formula & space group & case & functional & result \\
\hline
Ge2ZnO3 & P21/m & on the lattice of Sn2ZnO3 & DFT-HSE06 & theoretical band gap 2.45 eV \\
Pt$_3$PdSe$_8$ & R$\bar{3}$, No. 148 & under biaxial strain of +2.4% in the (0001) plane & PET-OMat-S (machine-learned potential) & volume 20.7 Å³ per atom \\